DFT results

amorphous form of InGaZnO4, Zn atom (neighbours O at 1.97, 2.05 and 2.18 Å; H at 1.72 and 1.77 Å; nearest metal Zn at 2.69 Å; 1.7 Å from the defect) at an O vacancy holding two H (charge 0; as two H on metals; the missing O was bonded to 1 Ga and 3 Zn; nearest metals Zn at 1.7 Å, Zn at 1.9 Å, Zn at 2.5 Å, Ga at 3.1 Å and In at 3.4 Å) / DFT (r2SCAN) (remark: such values missed their lab check; a learned potential made the glass; the sign means little, as η is near 1) / quadrupole coupling C_Q of ⁶⁷Zn 11.0 MHz / field-gradient asymmetry η 0.95